CaAuSb in P63mc, +2.4% uniaxial strain along [1-100], other dimensions held; sX-LDA; density of states within about 0.2 eV of the Fermi level: 0.035 states/eV per atom
LaIrSi3 in #107; DFT (PBEsol); density of states within about 0.2 eV of the Fermi level: 0.324 states/eV per atom
Zr2CO in #166, under uniaxial strain of +0.5% in the [0001] direction; OFR2; density of states within about 0.2 eV of the Fermi level: 0.301 states/eV per atom; mean Fermi velocity: 6.587 10⁵ m/s; energy relative to the unstrained cell: 0.159 meV/atom; uniaxial stress, positive in tension: 1.218 GPa
TaRu5Si4 in #123, +1.5% biaxial strain parallel to (110); DFT (LDA); density of states within about 0.2 eV of the Fermi level: 0.379 states/eV per atom; mean in-plane stress, positive in tension: 5.661 GPa
Zr3S4Te2 in P-3m1, +1% biaxial strain in the (0001) plane, other dimensions held; DFT (LDA); density of states within about 0.2 eV of the Fermi level: 0.268 states/eV per atom; energy relative to the unstrained cell: 1.471 meV/atom; mean in-plane stress, positive in tension: 1.056 GPa
WPd2Ag in #123, +1.5% biaxial strain parallel to (001); DFT (LDA); density of states within about 0.2 eV of the Fermi level: 0.463 states/eV per atom; mean Fermi velocity: 5.529 10⁵ m/s
Ag2ZnPbS2Te2 in #42; DFT (PBEsol); density of states within about 0.2 eV of the Fermi level: 0.294 states/eV per atom
Au2Cu in #139; DFT (LDA); density of states within about 0.2 eV of the Fermi level: 0.300 states/eV per atom; mean Fermi velocity: 10.55 10⁵ m/s